gas-phase dissociation NbF4(OiPr)⁺ → NbF3(OiPr)⁺ + F | ωB97M-V//ωB97X-D3(BJ) (remark: not checked against measurements; the ion is at best metastable) | dissociation energy at 0 K 2.10 eV
gas-phase dissociation CuCp(NH3)⁻ → Cu(NH3)⁻ (as loosely held pieces) + Cp | ωB97M-V//ωB97X-D3(BJ) (remark: not checked against measurements; more diffuse functions might bind the anion more) | dissociation energy at 0 K 2.48 eV
gas-phase dissociation Ni(vtms)(CO)3⁺ → Ni(vtms)(CO)2 + CO⁺, vtms: vinyltrimethylsilane | ωB97M-V//ωB97X-D3(BJ) (remark: not checked against measurements; the double hybrid and the other functionals disagree) | dissociation energy at 0 K 7.78 eV
gas-phase dissociation NbF5(py)⁺ → NbF4(py) + F⁺, py: pyridine | ωB97M-V//ωB97X-D3(BJ) (remark: not checked against measurements) | dissociation energy at 0 K 12.58 eV
the gas-phase dissociation CoCp(NMe3)⁺ → CoCp⁺ + NMe3 | ωB97M-V//ωB97X-D3(BJ) (remark: not checked against measurements) | dissociation energy at 0 K 2.55 eV
gas-phase dissociation TaCl4(hfac)⁻ → TaCl3(hfac)⁻ + Cl, hfac: hexafluoroacetylacetonato | ωB97M-V//ωB97X-D3(BJ) (remark: not checked against measurements) | dissociation energy at 0 K 3.83 eV
gas-phase dissociation ScEt3⁻ (rearranged) → ScEt2 + C2H5⁻ | ωB97M-V//ωB97X-D3(BJ) (remark: not checked against measurements) | dissociation energy at 0 K 3.43 eV
gas-phase dissociation LaPhCl2⁺ (rearranged) → LaPhCl⁺ + Cl | ωB97M-V//ωB97X-D3(BJ) (remark: not checked against measurements) | dissociation energy at 0 K 3.15 eV
the gas-phase dissociation Te(NH2)(OtBu)⁺ → Te(OtBu)⁺ + NH2 | ωB97M-V//ωB97X-D3(BJ) (remark: not checked against measurements) | dissociation energy at 0 K 2.75 eV
gas-phase dissociation PMe2(NEtMe)⁺ → PMe2⁺ + NEtMe | ωB97M-V//ωB97X-D3(BJ) (remark: not checked against measurements) | dissociation energy at 0 K 3.61 eV
the gas-phase dissociation As(OH)(OiPr)2⁺ → As(OH)(OiPr) + OiPr⁺ (rearranged) | ωB97M-V//ωB97X-D3(BJ) (remark: not checked against measurements) | dissociation energy at 0 K 0.10 eV
gas-phase dissociation NbCl5(OMe2)⁺ → NbCl5 + Me2O⁺ | ωB97M-V//ωB97X-D3(BJ) (remark: not checked against measurements) | dissociation energy at 0 K 0.97 eV
gas-phase dissociation CoCp(py)⁺ → CoCp + pyridine⁺, py: pyridine | ωB97M-V//ωB97X-D3(BJ) (remark: not checked against measurements) | dissociation energy at 0 K 5.05 eV
gas-phase dissociation GaMe2(PH3)⁻ (in loosely held pieces) → GaMe2⁻ + PH3 | ωB97M-V//ωB97X-D3(BJ) (remark: not checked against measurements) | dissociation energy at 0 K 0.13 eV
gas-phase dissociation La(NHMe)3⁺ (rearranged) → La(NHMe)2⁺ (rearranged) + NHMe | ωB97M-V//ωB97X-D3(BJ) (remark: not checked against measurements) | dissociation energy at 0 K 1.37 eV
gas-phase dissociation Cu(hfac)2⁺ → Cu(hfac) + hfac⁺ (rearranged), hfac: hexafluoroacetylacetonato | ωB97M-V//ωB97X-D3(BJ) (remark: not checked against measurements; a ground state's spin is unsure) | dissociation energy at 0 K 3.62 eV
the gas-phase dissociation Fe(CO)4(PF3)⁺ → Fe(CO)3(PF3) + CO⁺ | ωB97M-V//ωB97X-D3(BJ) (remark: not checked against measurements; the double hybrid and the other functionals disagree; a ground state's spin is unsure) | dissociation energy at 0 K 8.21 eV
gas-phase dissociation Ti(MeCp)H3⁺ (rearranged) → Ti(MeCp)H2 + H⁺ | ωB97M-V//ωB97X-D3(BJ) (remark: not checked against measurements; unsure, as CCSD(T) disagrees) | dissociation energy at 0 K 8.18 eV
gas-phase dissociation NbF5(NCMe)⁻ (in loosely held pieces) → NbF4(NCMe) + F⁻, NCMe: acetonitrile | ωB97M-V//ωB97X-D3(BJ) (remark: not checked against measurements; the ion may have a lower form) | dissociation energy at 0 K 3.52 eV
gas-phase dissociation AsMe2(OtBu)⁺ → AsMe(OtBu)⁺ + CH3 | ωB97M-V//ωB97X-D3(BJ) (remark: not checked against measurements) | dissociation energy at 0 K 1.72 eV
gas-phase dissociation FeCpMe(CO)2⁺ → FeMe(CO)2 + Cp⁺ | ωB97M-V//ωB97X-D3(BJ) (remark: not checked against measurements; the double hybrid and the other functionals disagree; a ground state's spin is unsure) | dissociation energy at 0 K 4.53 eV
gas-phase dissociation CoCp(vtms)⁺ → CoCp + SiMe3(vinyl)⁺, vtms: vinyltrimethylsilane | ωB97M-V//ωB97X-D3(BJ) (remark: not checked against measurements; a ground state's spin is unsure) | dissociation energy at 0 K 4.50 eV
the gas-phase dissociation Sb(NEtMe)2(OH)⁺ → Sb(NEtMe)(OH)⁺ + NEtMe | ωB97M-V//ωB97X-D3(BJ) (remark: not checked against measurements) | dissociation energy at 0 K 1.55 eV
gas-phase dissociation Co(C2Me2)(CO)2(NO)⁺ → Co(CO)2(NO) + MeC≡CMe⁺, C2Me2: 2-butyne | ωB97M-V//ωB97X-D3(BJ) (remark: not checked against measurements; spin-contaminated) | dissociation energy at 0 K 3.48 eV